Computed values

formula & space group & system & functional & remark & result & experimental value \\
\hline
URh2Pb2 & I4/mmm & - & rVV10 & - & net magnetic moment μ 0.00 Bohr magnetons per atom & - \\
TiVPtSe6 (titanium vanadium platinum selenide) & Cm & - & MS-B86bl & - & electronic DOS in a window of about ±0.2 eV centered on the Fermi energy 0.243 states/eV per atom; degree of spin polarisation around EF 51.59 %; largest atomic spin magnetic moment 1.403 μB & - \\
intermetallic Rh5NiAl6 & Cmmm & - & DFT (PBEsol) & - & formation enthalpy -1.00 eV per atom & - \\
ordered W0.5Mo0.5 & Cmm2 & +1% (001) biaxial strain & r2SCAN meta-GGA & - & mean atomic volume 16.0 Å^3/atom & - \\
intermetallic Fe7Ni2 & P-3m1 & - & rVV10 & - & theoretical E_gap 0.00 eV & - \\
intermetallic CrPt7 & I4/mmm & -1.5% axial strain in the [001] direction & r2SCAN meta-GGA & - & mean atomic volume 15.0 Å^3/atom & - \\
intermetallic TaMn2Ga & P4/mmm & +3.6% (001) biaxial strain & rMS-RPBEl & - & net magnetic moment μ 0.49 Bohr magnetons per atom & - \\
InAl2GaAs2Sb2 & Cm & - & B3LYP & - & theoretical E_gap 1.37 eV & - \\
NdCuCoP2 (neodymium copper cobalt phosphide) & I-4m2 & - & PBEsol+DMFT & - & largest screened d-shell local moment in the paramagnetic phase 0.183 μB; maximum equal-time d-shell moment 1.359 μB; quasiparticle mass enhancement 1.243 & - \\
ordered PbZnSe0.5Te1.5 & P-4m2 & 3 GPa & EV93 & doubtful: so small a gap may close between the k-points & median energy of optical excitations 3.581 eV & - \\
RaCaScSbO6 & F-43m & - & HSE06+BSE & - & binding energy of the first direct exciton 0.609 eV; BSE refractive index at 589 nm 2.049 & - \\
TiP2O6F2 & P-3 & 1.5 GPa & HSE06+D3 & - & ΔV/V -5.330 % & - \\
CrPtF6 (chromium platinum fluoride) & P-1 & constrained to the CuPtF6 lattice & r2SCAN meta-GGA & - & polycrystalline transverse sound velocity 2.169 km s⁻¹; Debye temperature derived from elastic moduli 312.6 K & - \\
Sc3GaAl2N6 & Cm & +1.6% uniaxial strain along [001] & SCAN & - & reciprocal of the direction-averaged inverse hole effective mass 0.643 m0; strain energy Es 2.452 meV per atom; uniaxial normal stress (compression negative) 4.206 GPa & - \\
MgLaFe2Sb2 (magnesium lanthanum iron antimonide) & P-3m1 & - & MS0 & - & electronic DOS in a window of about ±0.2 eV centered on the Fermi energy 0.915 states/eV per atom; degree of spin polarisation around EF -64.08 %; largest atomic spin magnetic moment 2.256 μB & - \\
rock-salt InSb & Fm-3m & - & HSE06 hybrid DFT & - & theoretical E_gap 0.00 eV & InSb (sphalerite, F-43m): band gap 0.17 eV (300 K, direct) \\
Hf2Ir2Co2InZn & P-4m2 & - & DFT (PBEsol) & - & formation enthalpy -0.47 eV per atom & - \\
ordered Cd0.25Hg0.75S0.75Te0.25 & R3m & - & PET-OMat-S (machine-learned potential) & - & formation enthalpy -0.23 eV per atom & - \\
intermetallic Nb3MoRu2 & P4/mmm & - & r2SCAN meta-GGA & - & theoretical density 9.915 g/cc; mean nearest-neighbour distance 2.731 Å; cell length a 3.188 Å; cell length c 9.505 Å; average distance from the Nb site to its 8 nearest neighbors 2.756 Å & - \\
SnS2 (tin sulfide) & Fd-3m & 1 GPa & HSE06 hybrid DFT & - & cell length a 10.34 Å; theoretical density 4.395 g/cc; mean nearest-neighbour distance 2.556 Å; shortest Sn–neighbor distance in the first coordination shell 2.556 Å; first-shell Sn bond distance (max.) 2.556 Å; ΔV/V -2.137 % & SnS2 (berndtite, P-3m1) at ambient pressure: density 4.5 g/cm³ (synthetic) \\
rock-salt SnSe & Fm-3m & +2.25% biaxial strain in the (111) plane, other dimensions held & DFT (PBEsol) & - & strain energy Es 9.744 meV per atom; mean in-plane stress σ∥ (positive = tensile) 2.557 GPa & - \\
Mg2Pd6B (magnesium palladium boride) & Fm-3m & - & DFT (PBEsol) & - & mean atomic volume 14.3 Å^3/atom & - \\
Pd7Ni2Sn2Sb & P-3m1 & at 8 GPa & r2SCAN meta-GGA & - & ΔV/V -4.180 % & - \\
Hg2Zn2Se3Te & C2 & on the lattice of Cd2Zn2Se3Te & r2SCAN meta-GGA & - & reciprocal of the direction-averaged inverse hole effective mass 0.110 m0 & - \\